Simulation summary

Crystal & Symmetry & Case & Functional & Remark & Result \\
\hline
initially bare Al(100), after adsorbing 6.3 Cl per nm² & - & reaction HCl(g) → Cl(surface) + 1/2 H2(g), 1.27 nm² cell & RPBE//r2SCAN+rVV10 & r2SCAN+rVV10 missed its lab check; a rebuilt layer, which a real surface needn't reach & mean reaction energy (from zero up to this coverage) -1.07 eV \\
surface reaction AlHBr_ads → AlH_ads + Br_ads on Al3Sc(111), Al/Sc termination & - & - & r2SCAN+rVV10//rev-vdW-DF2 & this method puts whole depositions too far uphill & reaction energy (each species adsorbed separately) -0.08 eV \\
parallel bilayer of boron phosphide on WS2 midway between AbA Bc and AbA Ca stacking & - & stacking notation starts at the bottom, capitals mark anions, common in-plane lattice imposed on the layers & DFT (LDA) & not checked against measurements & energy relative to AbA Bc stacking 30.27 meV per unit cell; interlayer spacing between the facing atomic planes 3.406 Å; electrostatic potential step (vacuum above minus below) 170.9 mV \\
otherwise clean Si0.75Ge0.25(001)-(2×1) coherently strained to Si (−1.0% strain) & - & reaction H* + H* → H2(g) (recombinative desorption) at neighbouring atoms of two dimers in one row (Ge-H and Ge-H), 2.36 nm² surface cell & r2SCAN+rVV10 & this method missed its lab check on barriers; one random arrangement of the alloy & activation barrier 1.44 eV; reverse barrier (from the adsorbed products) 0.49 eV \\
hydroxylated monoclinic HfO2(-111) surface (2.3 terminal OH/nm², 2.3 bridging OH/nm²) & - & C atom (bonded to O and 2 C) of intact adsorbed hexafluoroacetylacetone (enol), surface coverage 0.76 nm⁻² & PBEsol ΔSCF on r2SCAN+rVV10 geometries & its lab check passed, but had no case like this; at best metastable, as a reacted form is lower; a bond of the surface opens & core-level C 1s binding energy (from the vacuum level of the adsorbate-free surface, calibrated to one measured line) 292.07 eV \\
gaseous Mo(CO)5(PH3) & - & name: pentacarbonyl(phosphine)molybdenum & ωB97X-D3(BJ) & - & Hirshfeld charge on the Mo atom 0.14 e; least positive Hirshfeld charge on one carbonyl ligand -0.08 e; most positive Hirshfeld charge on one carbonyl ligand -0.05 e; Hirshfeld charge on the phosphine ligand 0.16 e \\
transition state of the gas-phase reaction Hf(CH3O)3Cp + B(OH)(OSiH3)2 → Hf(OB(OSiH3)2)(CH3O)2Cp + CH3OH & - & singlet path; second reactant: a molecular model of boron's hydroxyl; surface modeled: silica & ωB97X-D3(BJ) & - & Hf-O distance (breaking bond) 2.16 Å; Hf-O Mayer bond order (breaking bond) 0.59; H-O distance (breaking bond) 1.20 Å; H-O Mayer bond order (breaking bond) 0.45; Hf-O distance (forming bond) 2.28 Å; Hf-O Mayer bond order (forming bond) 0.43 \\
Si–Sn oxidation reaction between HO2⁻ and the SiF3–SnH3 molecular cluster model of SiGeSn in aqueous solution & - & microsolvated by 3 additional H2O, c(etchant) = 1 mol/L, oxidation in multiple steps & ωB97M-V/SMD//B3LYP-D4 & this method missed its lab check & Gibbs energy of the fourth intermediate relative to the separated reactants (with the bond broken and a new group on the center, 25 °C) -44.9 kJ/mol; Gibbs energy of the fifth transition state relative to the separated reactants (H transfer, 25 °C) -33.9 kJ/mol; Gibbs energy of the fifth intermediate relative to the separated reactants (with the bond broken and a new group on the center, 25 °C) -45.8 kJ/mol; Gibbs energy of the sixth transition state relative to the separated reactants (Si-Sn forms, 25 °C) -26.2 kJ/mol; Gibbs energy of the sixth intermediate relative to the separated reactants (adduct, 25 °C) -41.8 kJ/mol; Gibbs energy of the seventh transition state relative to the separated reactants (Si-O breaks, 25 °C) -40.4 kJ/mol \\
gas-phase electron-impact reaction e + CH2(SiCl3)2 → SiCl3CH2⁺ + SiCl3 + 2e with rearrangement of the cation & - & parent molecule: bis(trichlorosilyl)methane & PBE0-D3(BJ)//ωB97X-D3(BJ) & not checked against measurements & thermochemical threshold energy at 0 K 12.40 eV \\
SiO2/Si(001) (model 2) & - & Si dangling bond (backed by three Si, a model of the Pb1 centre) near the interface, 1.1 Å into the Si from interface 2, total charge 0, reaction: Si-H → H in one of that atom's back bonds & DFT-r2SCAN & one path at one site in one model; the bonds that change differ from those named; an end point may not be fully relaxed; the path dips below its end; the same calculation in HSE06 missed its lab check & reaction energy (final less initial state) 1.44 eV \\
gaseous (di-sec-butylamino)silane (SiH3(NsBu2)) & - & C atom (bonded to 3 H and C; C-C 1.52 Å; one of 2 alike), molecule in vacuo & r2SCAN on r2SCAN+rVV10 geometries & - & Bader charge of C (ground state) 0.00 e; Bader charge of C (with the core hole, counting its charge) -1.13 e; range of the initial-state C 1s shifts over the like atoms (highest less lowest) 0.15 eV \\
Ir & Fm-3m & Ti-Ti pair (Ti on Ir's site), 108-site supercell, 2.86 Å apart, on lattice sites 2.72 Å apart, sharing 4 host neighbours & DFT-r2SCAN & - & change in the relaxation volume on pairing 0.4 Å³; largest displacement of a host atom 0.03 Å; Bader charge of Ti 1.55 e; shortest Ti-Ir distance 2.65 Å; displacement of Ti off the lattice site 0.07 Å \\
surface reaction C2H2* + O* ⟶ CHC* + OH* on the Mo(321) slab & - & - & harmonic transition-state theory on optB88-vdW//rev-vdW-DF2 & the same calculation in rev-vdW-DF2 missed its lab check on barriers & log10 of the forward rate constant in s⁻¹ (200 °C, per site at unit coverages) -1.7; log10 of the forward rate constant in s⁻¹ (300 °C, per site at unit coverages) 0.8; log10 of the forward rate constant in s⁻¹ (400 °C, per site at unit coverages) 2.7; log10 of the backward rate constant in s⁻¹ (300 °C, per site at unit coverages) 4.6 \\
a 5-layer stack of WS2 in AbA BcB AbA BaB AcA stacking & - & sites lettered from the bottom, anions in capitals & HSE06 on r2SCAN+rVV10 geometries & not checked against measurements & mean electrostatic potential at layer 2's atoms minus layer 1's (from the bottom) -41.4 mV; mean electrostatic potential at layer 3's atoms minus layer 2's (from the bottom) 48.8 mV; mean electrostatic potential at layer 4's atoms minus layer 3's (from the bottom) -0.2 mV; mean electrostatic potential at layer 5's atoms minus layer 4's (from the bottom) -54.3 mV \\
a-Si3N4 with 4.3 NH2/nm² and 4.3 NH/nm² & - & reaction N-H* + Ru(EtCp)2 → N-Ru(EtCp)* + EtCpH (Ru(EtCp)2 = bis(ethylcyclopentadienyl)ruthenium) at a full inhibitor layer of butylamine (bound by BuNH2 → C4H11N*; 1.7 per nm²), less one molecule per cell,, 1.16 nm² slab cell, gas phase at 10 Pa & transition-state theory on r2SCAN+rVV10 & not checked against measurements; an unconfirmed saddle; its edge-sharing tetrahedra may be unusually reactive; one patch of a glass that a learned potential made; the slab has a lower form; with estimated vibrations & Arrhenius activation energy of the reaction from the adsorbed state (250 °C) 2.58 eV; log10 of the prefactor of the reaction from the adsorbed state in s⁻¹ (250 °C) 12.9; log10 of the rate constant of the reaction from the adsorbed state in s⁻¹ (250 °C) -11.9; log10 of the reverse rate constant in s⁻¹ (250 °C) 10.8; log10 of the reaction probability per collision (250 °C) -21.1 \\
isolated neutral S–Re atom pair & - & unrestricted formalism, lowest electronic state obtained & scalar-relativistic Hartree-Fock & unlike r2SCAN's & net number of unpaired spins (1.6 Å apart) 5; net number of unpaired spins (1.8 Å apart) 5 \\
Sc-substituted wurtzite AlN (33.3% cation-site substitution) & - & (0001)-oriented film at -1% biaxial strain, single Al32Sc16N48 special quasirandom structure & DFT-r2SCAN & the same calculation in r2SCAN+rVV10 missed its lab check & electromechanical coupling kt² 14.1 % \\
the reaction Ti(NH3)F4* → TiF4* + NH3* on N/Ti-terminated TiN(100) & - & - & rev-vdW-DF2 & this method puts whole depositions too far uphill & reaction energy (each species adsorbed separately) 0.20 eV \\
zincblende GeSi & F-43m & In substituting for Si (In_Si), ordered host, 1×10²⁰ defects per cm³ in charge state -1, excluding free-carrier scattering & r2SCAN + T-matrix and Boltzmann transport & this method missed its lab check on dopants that give free carriers; the real, disordered material conducts heat much less well & reduction of the lattice thermal conductivity at 300 K 63 %; added thermal resistivity at 300 K 13 m K/kW \\
a-Al2O3-coated SnO(001) & - & mean line of the regular O atoms inside the SnO in a stack & PBEsol on HSE06+D3(BJ) geometries & one small model of the interface & standard deviation over atoms of the initial-state O 1s shift 0.02 eV \\
WSi2 (tungsten disilicide) & I4/mmm & substitutional V on the W site at a stacking fault on the (110) plane, displacement vector 1/4[1-11] & DFT-r2SCAN & not checked against measurements & segregation energy (on the site nearest the fault plane, negative if bound) -0.203 eV \\
gas-phase dissociation BHMe → BH + CH3 & - & - & CCSD(T)//ωB97X-D3(BJ) & not checked against measurements & bond dissociation energy at 0 K 3.42 eV \\
Si(110), with one H on each top Si atom, after replacing 9.6 H per nm² by Br & - & 1.25 nm² cell & HSE06//r2SCAN+rVV10 & a rebuilt layer, which a real surface needn't reach; r2SCAN+rVV10 missed its lab check on level shifts & shift of the vacuum level from the unmodified surface (against the potential deep in the slab) 1.08 eV \\
Hf0.5Zr0.5O2:Ce (Pca2₁, Ce on 9.38% of cation sites) & - & all stresses relaxed to zero, one SQS model Zr15Hf14Ce3O64, homogeneous (not domain-wall) switching with polar and spacer layers swapped & DFT-PBEsol & not checked against measurements & energy of the reversed state relative to the start, with the dopants left in place -0.1 meV per formula unit; spontaneous polarization (half the charge switched along c) 49.8 μC/cm² \\
the gas-phase dissociative electron attachment e⁻ + PH2(iPr) → PH2 + iPr⁻ & - & - & B2GP-PLYP-D3(BJ)//ωB97X-D3(BJ) & not checked against measurements & thermochemical threshold energy at 0 K 3.09 eV \\
rutile SnO2 & P42/mnm & vacancy of O next to a vacancy of O, charge +2, atom: O with 3 Sn at 2.04 to 2.09 Å, 2.8 Å from the defect & PBEsol ΔSCF on r2SCAN geometries & such values missed their lab check & core-level O 1s binding-energy shift (relative to the perfect crystal) 0.77 eV \\
In2O3 bulk & Ia-3 & etch reaction 1/2 In2O3(s) + 3 HCl(g) + NMe3(g) → InCl3(NMe3)(g) + 1.5 H2O(g) & RPBE//r2SCAN+rVV10 & only r2SCAN+rVV10 has a lab check's verdict; the last uptake includes an O atom's return to its site & overall reaction energy per atom removed -2.19 eV \\
amorphous ternary oxide containing gallium and zinc in a mole ratio of 1 to 2 & - & Zn atom (bonded to 4 O; 3.47 Å from the defect) at an O vacancy holding one H (charge -1; as H on metal; the missing O was bonded to 2 Ga and 1 Zn; nearest metals Zn at 1.6 Å, Ga at 1.8 Å, Zn at 3.0 Å, Ga at 3.2 Å and Zn at 3.3 Å) & DFT-r2SCAN & such values missed their lab check; a learned potential made the glass; metals trap two of the electrons, and in HSE06 such forms are almost never as stable as charge +1 & quadrupole coupling C_Q of ⁶⁷Zn 14.0 MHz; field-gradient asymmetry η 0.82 \\
hydroxylated wurtzite ZnO(0001) with 5.6 bridging OH per nm², plus 3.7 HCl per nm² adsorbed on it & - & 1.08 nm² surface cell & r2SCAN+rVV10 & a rebuilt layer, which a real surface needn't reach; the polar slab has an unscreened field & number of broken back bonds in the cell 11 \\
Cu2O(100) with a bridging OH density of 5.6 nm⁻², as a model of the native oxide on Cu & - & inhibitor layer of butanethiol (bound by BuSH + OH* → C4H9S* + H2O), 1.43 nm² supercell, coverage of 0.7 molecules/nm² & r2SCAN+rVV10 & - & highest occupied level of the slab (relative to vacuum) -4.11 eV; lowest unoccupied level of the slab (relative to vacuum) -2.94 eV \\
the gas-phase reaction Ta(NEt)(NEt2)3 → Ta(NEt)(NEt2)2 + NEt2 & - & - & a collision-limit estimate on r2SCAN-D4//PBE0-D3(BJ) & not checked against measurements & log10 of an upper bound on the high-pressure rate constant in s⁻¹ (200 °C) -17.9; log10 of an upper bound on the high-pressure rate constant in s⁻¹ (300 °C) -11.1; log10 of an upper bound on the high-pressure rate constant in s⁻¹ (400 °C) -6.4 \\
wurtzite AlN:C,O (2.08% C and 2.08% O on an anion-site basis) & - & relaxed lattice, Al48CN46O simulation cell, single ferroelectric domain & DFT (LDA) & not checked against measurements & piezoelectric constant e33 1.47 C/m²; piezoelectric constant e31 -0.69 C/m²; piezoelectric constant e15 -0.34 C/m²; piezoelectric constant e31,f of a clamped film -1.15 C/m² \\